Crystal, Symmetry, Case, Theory, Result
orthorhombic BiSbS2F2, No. 31, -, r2SCAN+D3(BJ), atomic volume 18.7 Å³ per atom
KLuS2, R-3m, on the lattice of KInS2, r2SCAN meta-GGA, mean nearest-neighbour distance 2.799 angstrom; mean bond length between the Lu site and its 6 nearest neighbours 2.689 angstrom